Calculated properties

DFT-PBEsol predicts that BiNb2O6 (C2/m) has a heat of formation of -2.3 eV atom⁻¹.